When the rhodium vacancy at the rhodium/silicon-terminated (100) face of RhSi in the B20 structure (ideal cut, lowest-energy termination) is calculated with PBEsol + transition-state theory with r²SCAN vibrations (remark: the same calculation in r2SCAN missed its lab check on pure metals' adatoms), the log₁₀[D/(cm² s⁻¹)] of the defect itself at 300 °C in the faster of two perpendicular surface directions is -21.4, the log10 of the surface mass-transport diffusion coefficient times surface layer thickness (δD_s, cm³/s) at 100 °C, faster of two perpendicular in-plane axes, stoichiometric crystal is -54.4, the log10 of the surface mass-transport diffusion coefficient times surface layer thickness (δD_s, cm³/s) at 300 °C, faster of two perpendicular in-plane axes, stoichiometric crystal is -38.3 and the log10 of the surface mass-transport diffusion coefficient times surface layer thickness (δD_s, cm³/s) at 400 °C, faster of two perpendicular in-plane axes, stoichiometric crystal is -33.8.

We ran LAK on r²SCAN geometries on an In atom (bonded to 6 O; 3.70 Å from the defect) at interstitial H (charge +1; as a hydroxyl; nearest metals In at 2.5 Å, In at 2.6 Å, In at 2.7 Å, In at 2.9 Å and In at 3.0 Å) in In-Zn-O in the amorphous phase (In:Zn at. ratio 5:1) (remark: such values missed their lab check, which had only other elements; a learned potential made the glass) and found that its ¹¹⁵In quadrupolar coupling constant C_Q is 211 MHz.

When gaseous Li(allyl) (name: (allyl)lithium) is calculated with r²SCAN-D4//ωB97X-D3(BJ) (remark: not checked against measurements; more diffuse functions might bind the anion more), the electron affinity E(optimized neutral) − E(optimized anion) is 0.25 eV and the anion vertical detachment energy is 0.26 eV.

We ran r²SCAN+rVV10 on N2O/MgO(100), clean surface (coverage 0.71 per nm², intact) and found that its d_min(O_ads-Mg_surf) is 2.49 Å, its largest N-O bond length change upon adsorption is 0.003 Å and its largest Δr(N–N) upon adsorption is -0.002 Å.

When the gas-phase dissociative ionization e⁻ + SnF4(NCMe) → SnF3(NCMe)⁺ + F + 2 e⁻ (NCMe: acetonitrile) is calculated with B2GP-PLYP-D3(BJ)//ωB97X-D3(BJ) (remark: not checked against measurements), the Eth (thermochemical, 0 K) is 12.11 eV.

When thermal ALD of Ru on Ru(10-15) from Ru(EtCp)2, then O3, then H2 (doses: 10 Pa for 2 s then 100 Pa for 10 s then 100 Pa for 10 s, with 5 s purges) is calculated with a mean-field microkinetic model on r²SCAN+rVV10//rev-vdW-DF2 (worse than guessing on published processes) (remark: this model missed its lab check; every site acts as a step edge in the model; the precursor already loosens a ligand as it lands; the model has no sink for the precursor's carbon, so any that stays limits growth; self-limited growth; not yet steady), the net number of Ru atoms deposited per unit area per cycle at 200 °C is 1.4 atoms/nm².

When an isolated pair of neutral Be and Ti atoms (lowest electronic state found, relative to the separate atoms) is calculated with scalar-relativistic MP2 (remark: not checked against measurements; less sure, as one determinant describes the pair poorly), the E_int at R = 2.2 Å is 0.206 eV.

We ran HSE06 on r²SCAN geometries on an O atom (bonded to 4 In at 2.14 to 2.40 Å) in In-Ga-O in the amorphous phase (In:Ga at. ratio 3:1) (defect-free, quenched sample 4) (remark: such values missed their lab check; a learned potential made the glass) and found that its ¹⁷O quadrupolar coupling constant C_Q is 3.56 MHz.